Computed values

MACE-MPA-0 (machine-learned potential) run on TiMn4Te4 in I4/m finished: stiffness matrix element C44 = 26.18 GPa, Γ-point frequency of the computational cell's topmost phonon branch = 205.0 1/cm, energy relative to the composition-weighted average of Ti5Te4 and Mn5Te4 in their I4/m forms = -34.14 meV/atom, isotropic Poisson ratio (VRH) = 0.268, longitudinal acoustic velocity (polycrystalline average) = 3.296 km s⁻¹, transverse sound velocity vt of the polycrystalline aggregate = 1.855 km s⁻¹